Computed values

## orthorhombic Ca2PtAu (space group #38)
DFT-LDA results
N(E) within ~0.2 eV of EF: 0.351 states/eV per atom
average Fermi velocity: 6.735 10⁵ m/s

## monoclinic TaNbNi2Al4 (space group #8), W_Ta, 1 in 4
r2SCAN+SOC results
N(E) within ~0.4 eV of EF: 0.672 states/eV per atom

## GdAlO3 perovskite (space group Pnma), Cd substituting for Al, 1 in 8
r²SCAN results
energy of substitution: 8.54 eV

## monoclinic Co4PdNi3 (space group #12), neutral V_Pd, 32-atom cell
GGA-PBEsol results
N(E) within ~0.4 eV of EF: 1.198 states/eV per atom
spin polarization P close to the Fermi level: -63.49 %
M_tot per cell: 35.5 μB
largest on-site spin moment: 1.781 μB

## rhombohedral MgLa2GeO6 (space group #148), Nb_Ge, 1 in 4
HSE results
calculated widest gap in the density of states around EF: 3.480 eV
calculated gap between the highest occupied and lowest unoccupied levels: 2.012 eV
M_tot per cell: 1 μB
largest on-site spin moment: 0.487 μB

## monoclinic lanthanum oxyorthosilicate, B_Si, 1 in 4
HSE results
a: 9.169 Å
b: 7.709 Å
c-axis lattice parameter: 6.969 Å
average distance from the dopant site to its 4 nearest neighbors: 1.477 Å
ΔV_atom/V_atom: -1.346 %

## hexagonal Ni2Sn3 (space group #194), (0001) slab, 12.4 Å film
r²SCAN results
surface energy: 0.90 J/m2

## orthorhombic Pb6Sn2S7Se (space group #47), In_Sn, 1 in 4
r²SCAN results
energy of substitution: -0.05 eV

## cubic CoPt3 (space group #221), Ti_Co, 1 in 8
MACE-MPA-0 (machine-learned potential) results
energy of substitution: -3.19 eV

## PbO2 (lead dioxide), (110) thin film, about 9 Å thick, with Se for the outermost O
GGA-PBEsol results
electron affinity χ: 5.76 eV

## monoclinic CsLi3Ta2Nb2S12 (space group #12)
MACE-MPA-0 (machine-learned potential) results
mean atomic volume: 20.6 Å^3/atom

## monoclinic ordered In0.625Ga0.375P (space group #8), neutral V_In (site 3 of 5), 32-atom cell, from the pure elements
HSE results
remark: doubtful: it includes the strain energy of another functional's geometry
E_f: 5.09 eV

## tetragonal La6AlBi (space group #123), Ga_Al, 1 in 4
GGA-PBEsol results
N(E) within ~0.4 eV of EF: 1.195 states/eV per atom

## Sc3Ir2In3 (space group P-62m), (10-10) surface, 12.8 Å film
HISS results
remark: doubtful
N(E) within ~0.2 eV of EF: 0.494 states/eV per atom

## monoclinic InSnI3 (space group #12), (1 1 0) slab, 12.9 Å film
HSE results
VBM depth below vacuum: 5.91 eV

## enargite-type copper selenophosphate, Sn_Se (site 2 of 3), 1 in 16
MS-B86bl results
calculated gap between the highest occupied and lowest unoccupied levels: 0.000 eV

## tetragonal Pt4Ni3PdAu4Ga4 (space group #107)
GGA-PBEsol results
N(E) within ~0.4 eV of EF: 0.358 states/eV per atom
isotropic shear modulus μ (Hill approximation): 55.14 GPa
VRH Young's modulus: 151.4 GPa
Γ-point frequency of the computational cell's topmost phonon branch: 264.2 cm^-1
PtPdAuGa–PtNiAuGa mixing energy (P4mm endmembers as reference): 10.53 meV/atom
Voigt-Reuss-Hill Poisson ratio ν_VRH: 0.372

## tetragonal TiTaCo2Al4 (space group #99), Zr_Ta, 1 in 4
SevenNet-l3i5 (machine-learned potential) results
remark: doubtful: it relaxed to a cell whose proportions differ from the given one's by over 8%
energy of substitution: -0.15 eV

## CrB-type scandium monosilicide, Ti_Sc, 1 in 14
HSE results
N(E) within ~0.4 eV of EF: 0.374 states/eV per atom

## tetragonal Ta2NbWC4 (space group #99), (1 1 0) slab, 11.1 Å film
HSE results
E_vac − EF: 3.77 eV

## monoclinic TiGaF5 (space group #15), Sc_Ti, 1 in 4
GGA-PBEsol results
energy of substitution: -1.16 eV

## cubic BaSe (barium selenide) (space group #221)
HSE results
a: 3.966 Å
ρ: 5.758 g/cm³
average nearest-neighbor distance: 3.435 Å
average nearest-neighbor distance around Se (CN = 8): 3.435 Å
expt.: BaSe (B1, Fm-3m): density 5.02 g/cm³

## tetragonal ordered Nb2W2.5Mo0.5 (space group #123), (1 0 1) slab, 12.5 Å film
r2SCAN+SOC results
E_vac − EF: 3.65 eV

## rhombohedral PbRu2ZrO6 (space group #146), neutral V_Zr, 40-atom cell
r²SCAN results
N(E) within ~0.4 eV of EF: 0.321 states/eV per atom
spin polarization P close to the Fermi level: -71.77 %
M_tot per cell: 12 μB
largest on-site spin moment: 1.002 μB